MgGePSb (R3m) was studied in PET-OMAD-S (machine-learned potential), where its elastic constant C11 equals 22.03 GPa, its elastic constant C12 equals 69.50 GPa, its elastic constant C13 equals 38.36 GPa, its elastic constant C33 equals 86.05 GPa and its elastic constant C44 equals 13.15 GPa.
SnZn4S3Se2 (R3m) was studied in PET-MAD-S 1.6+D3(BJ) (machine-learned potential), where its elastic constant C11 equals 90.35 GPa, its elastic constant C12 equals 41.36 GPa, its elastic constant C13 equals 34.58 GPa, its elastic constant C33 equals 114.0 GPa and its elastic constant C44 equals -18.93 GPa.
Within SevenNet-0 (machine-learned potential), PbKAs (P4<sub>2</sub>/mmc) is found to have an elastic constant C11 of 70.16 GPa, an elastic constant C12 of 21.33 GPa, an elastic constant C13 of 12.57 GPa, an elastic constant C33 of 42.62 GPa and an elastic constant C44 of -9.38 GPa.
Ru<sub>3</sub>Pt<sub>2</sub> (I4/mmm) was studied in SevenNet-0 (machine-learned potential), where its elastic constant C11 equals 422.5 GPa, its elastic constant C12 equals 139.8 GPa, its elastic constant C13 equals 215.6 GPa, its elastic constant C33 equals 294.3 GPa and its elastic constant C44 equals -10.74 GPa.
Within PET-OMAD-S (machine-learned potential), V<sub>2</sub>Se<sub>5</sub> (I4/mmm) is found to have an elastic constant C11 of 55.98 GPa, an elastic constant C12 of 87.29 GPa, an elastic constant C13 of 36.98 GPa, an elastic constant C33 of 42.08 GPa and an elastic constant C44 of 7.40 GPa.
Within PET-MAD-S 1.6 (machine-learned potential), ZrCs<sub>2</sub>F<sub>4</sub>Cl<sub>2</sub> (P4/mmm) (remark: doubtful: it relaxed to a cell whose proportions differ from the given one's by over 8%) is found to have an elastic constant C11 of 75.46 GPa, an elastic constant C12 of 8.43 GPa, an elastic constant C13 of 6.18 GPa, an elastic constant C33 of 9.16 GPa and an elastic constant C44 of 8.00 GPa.
CuLaPS (P4/nmm) was studied in MACE-MPA-0 (machine-learned potential), where its elastic constant C11 equals 128.4 GPa, its elastic constant C12 equals 28.21 GPa, its elastic constant C13 equals 79.76 GPa, its elastic constant C33 equals 134.2 GPa and its elastic constant C44 equals 55.22 GPa.
Within r2SCAN, cubic Ag2O (Pn-3m) is found to have an elastic constant C11 of 84.32 GPa, an elastic constant C12 of 83.47 GPa and an elastic constant C44 of -1.60 GPa.